[vdW-DF-cx] orthorhombic MgZnGa2Al2O8 (Imm2, #44): energy of formation = -2.5 eV/atom
[HSE06] tetragonal V4Ru4Ir5 (I4/m, #87) (remark: doubtful: it includes the strain energy of another functional's geometry): energy of formation = -0.4 eV/atom
[r²SCAN] monoclinic TlCuTiSe3 (P21/m, #11): energy of formation = -0.9 eV/atom
[r²SCAN+D3(BJ)] BiBO3 (P21/c): energy of formation = -2.0 eV/atom
[PET-MAD-S 1.6 (machine-learned potential)] orthorhombic TiAl3Cu12 (Fmm2, #42): energy of formation = -0.2 eV/atom
[PBEsol] fcc RuH: energy of formation = 0.0 eV/atom
[WC] orthorhombic Ta6Mo5Co (Immm, #71) (remark: doubtful: it includes the strain energy of another functional's geometry): energy of formation = -0.2 eV/atom
[r²SCAN+D4] monoclinic Cd2HgO3 (Cc, #9) (remark: doubtful: it includes the strain energy of another functional's geometry): energy of formation = -1.0 eV/atom
[r²SCAN+rVV10] monoclinic Cs2Cu2CrTe4 (C2/m, #12): energy of formation = -0.6 eV/atom
[PET-OMat-S (machine-learned potential)] tetragonal Fe3Pt2 (I4/mmm, #139): energy of formation = -0.2 eV/atom
[MACE-MPA-0 (machine-learned potential)] YRu2Zn2C (P4/mmm): energy of formation = -0.3 eV/atom
[PET-OMat-S (machine-learned potential)] hexagonal Mg2Ni3As (P63/mmc, #194): energy of formation = -0.4 eV/atom
[r²SCAN+D3(BJ)] monoclinic CdSnZnO3 (P21/m, #11): energy of formation = -1.4 eV/atom
[r²SCAN+SOC] orthorhombic ZrNb2C2 (Immm, #71): energy of formation = -0.8 eV/atom
[HSE06] tetragonal BaCa2Mg (P4mm, #99) (remark: doubtful: it includes the strain energy of another functional's geometry): energy of formation = 0.0 eV/atom
[vdW-DF3-opt1] La4CuZn (P4/mmm) (remark: doubtful: it includes the strain energy of another functional's geometry): energy of formation = -0.1 eV/atom
[r²SCAN] InGa2Al2N5 (I4mm): energy of formation = -0.5 eV/atom
[MS-PBEl] orthorhombic CrFePd3Pt3 (Amm2, #38) (remark: doubtful: it includes the strain energy of another functional's geometry): energy of formation = -0.2 eV/atom
[PET-MAD-S 1.6 (machine-learned potential)] ScPt3Al2 (P63/mmc): energy of formation = -1.2 eV/atom
[MACE-MPA-0 (machine-learned potential)] orthorhombic AuRhGeS4 (Imma, #74): energy of formation = -0.3 eV/atom
[PET-OMAD-S (machine-learned potential)] W2Mo (I4/mmm): energy of formation = 0.0 eV/atom
[HSE06] orthorhombic Hf2Zr4GaSb2 (Amm2, #38): energy of formation = -0.7 eV/atom
[HSE06] monoclinic Ta2SnO6 (C2/m, #12): energy of formation = -2.5 eV/atom
[HSE06] orthorhombic Hf2Fe2IrRhAlIn (I212121, #24): energy of formation = -0.5 eV/atom